With r2SCAN, we obtain for Ga2Al2PAs3 in P-4m2 (+1% biaxial strain in the (001) plane, other dimensions held) a calculated E_gap of 1.6 eV.

Calculations on CsBiF₆ in R-3 with GW (G0W0 from PBE) yield a calculated E_gap of 6.5 eV.

Calculations on ordered AlP₀.₂₅Sb₀.₇₅ in P-4m2 (shear strain of +4.5% between the [001] and [110] directions) with GW (G0W0 from PBE) yield a calculated E_gap of 1.2 eV.

With r2SCAN, we obtain for a 2D slab of GeSSe (biaxial strain ε∥ = +1.6%) a calculated E_gap of 0.5 eV.